According to DFT-PBEsol, Zn3HgS3Te (Pmm2) (remark: without LO-TO splitting) has a highest Γ-point phonon frequency of 299 cm^-1.
According to CHGNet 0.3.0 (machine-learned potential), germanium carbide (P-6m2) (remark: without LO-TO splitting) has a highest Γ-point phonon frequency of 863 cm^-1.
At the DFT-PBEsol level, CdGa4Bi4Te (R3m) (+1.5% biaxial strain in the (11-20) plane) (remark: without LO-TO splitting) shows a highest Γ-point phonon frequency of 182 cm^-1.
According to DFT-PBEsol, FrAgCu2Se2 (C2/m) (+1% equibiaxial strain in (010)) (remark: without LO-TO splitting) has a highest Γ-point phonon frequency of 332 cm^-1.
According to DFT (r2SCAN), L10 NiFe (P4/mmm) (+0.5% equibiaxial strain in (110)) (remark: without LO-TO splitting) has a highest Γ-point phonon frequency of 304 cm^-1.
According to DFT (r2SCAN), CdSiN2 (I-42d) (remark: without LO-TO splitting) has a highest Γ-point phonon frequency of 923 cm^-1.
According to hybrid DFT (HSE06), Pb4HgS5 (R-3m) (remark: without LO-TO splitting) has a highest Γ-point phonon frequency of 243 cm^-1.
At the PET-MAD-S 1.6 (machine-learned potential) level, In3Al2Sb2As3 (R3m) (-1% [1-100] uniaxial strain) (remark: without LO-TO splitting) shows a highest Γ-point phonon frequency of 358 cm^-1.
At the PET-OMat-S (machine-learned potential) level, In4GaN2Sb3 (R3m) (remark: without LO-TO splitting) shows a highest Γ-point phonon frequency of 491 cm^-1.
At the DFT (r2SCAN) level, InSnP (F-43m) (remark: doubtful; without LO-TO splitting) shows a highest Γ-point phonon frequency of 91 cm^-1.
According to DFT (r2SCAN), SrRh2B2N (I4/mmm) (5 GPa) (remark: without LO-TO splitting) has a highest Γ-point phonon frequency of 1204 cm^-1.
At the SevenNet-0 (machine-learned potential) level, RuCu2Al (F-43m) (remark: without LO-TO splitting) shows a highest Γ-point phonon frequency of 277 cm^-1.
At the rVV10 level, TiSTe (P-6m2) (4.5 GPa) (remark: without LO-TO splitting) shows a highest Γ-point phonon frequency of 359 cm^-1.
At the DFT-PBEsol level, NiCo2Sn2 (P-6m2) (remark: not the ground state; without LO-TO splitting) shows a highest Γ-point phonon frequency of 287 cm^-1.
At the PET-MAD-S 1.6 (machine-learned potential) level, Sc4As3Se (Cmmm) (remark: without LO-TO splitting) shows a highest Γ-point phonon frequency of 253 cm^-1.
At the DFT-PBEsol level, Mg2Si2PSbAs2 (C2) (-1.5% equibiaxial strain in (001)) (remark: without LO-TO splitting) shows a highest Γ-point phonon frequency of 465 cm^-1.
According to SevenNet-l3i5 (machine-learned potential), Zr3RhNi2 (P4/mmm) (remark: without LO-TO splitting) has a highest Γ-point phonon frequency of 192 cm^-1.
According to DFT-PBEsol, GaAl2N3 (P-3m1) (strained +3.6% in shear between [0001] and [1-100]) (remark: without LO-TO splitting) has a highest Γ-point phonon frequency of 766 cm^-1.
According to SevenNet-0+D3(BJ) (machine-learned potential), Ba4Y3BiO10 (P1) (remark: without LO-TO splitting) has a highest Γ-point phonon frequency of 613 cm^-1.
According to SevenNet-l3i5 (machine-learned potential), Hf2GeN (P63/mmc) (+1.2% equibiaxial strain in (0001)) (remark: without LO-TO splitting) has a highest Γ-point phonon frequency of 408 cm^-1.
According to PET-OMAD-S (machine-learned potential), MgCdS2 (P4/mmm) (lattice parameters set to MgCdSe2 values) (remark: without LO-TO splitting) has a highest Γ-point phonon frequency of 213 cm^-1.
According to HSE06+D3(BJ), antimony(III) sulfide (Pmn21) (remark: without LO-TO splitting) has a highest Γ-point phonon frequency of 350 cm^-1.
At the DFT-PBEsol level, BaSrCu2S2F2 (P4mm) (strained +1.2% in shear between [110] and [001]) (remark: without LO-TO splitting) shows a highest Γ-point phonon frequency of 306 cm^-1.
According to DFT (r2SCAN), CsRbLa2O4 (P-6m2) (remark: without LO-TO splitting) has a highest Γ-point phonon frequency of 435 cm^-1.
At the hybrid DFT (HSE06) level, Cs4SiGeS6 (Cm) (2 GPa) (remark: without LO-TO splitting) shows a highest Γ-point phonon frequency of 599 cm^-1.
At the SevenNet-l3i5 (machine-learned potential) level, 15R-carborundum (-1.6% [11-20] uniaxial strain) (remark: without LO-TO splitting) shows a highest Γ-point phonon frequency of 902 cm^-1. Experiment gives unstrained SiC (15R, R3m) a highest zone-centre phonon of 965 cm⁻¹ (Raman).
According to hybrid DFT (HSE06), HfMo2SiC4 (P3m1) (remark: without LO-TO splitting) has a highest Γ-point phonon frequency of 789 cm^-1.
At the PET-OMat-S+D3(BJ) (machine-learned potential) level, InAl7As5Bi3 (R3m) (on the lattice of InAl7As5Sb3) (remark: without LO-TO splitting) shows a highest Γ-point phonon frequency of 377 cm^-1.
According to DFT-PBEsol, Al4PAs2Sb (R3m) (at 1.5 GPa) (remark: without LO-TO splitting) has a highest Γ-point phonon frequency of 431 cm^-1.
According to hybrid DFT (HSE06), Sc3Co2Ga (P4/mmm) (-1.2% [001] uniaxial strain) (remark: without LO-TO splitting) has a highest Γ-point phonon frequency of 271 cm^-1.
At the DFT (r2SCAN) level, V2S3 (R-3c) (at 4 GPa) (remark: without LO-TO splitting) shows a highest Γ-point phonon frequency of 450 cm^-1.
At the DFT-PBEsol level, AlIn2GaO6 (P-6m2) (remark: without LO-TO splitting) shows a highest Γ-point phonon frequency of 715 cm^-1.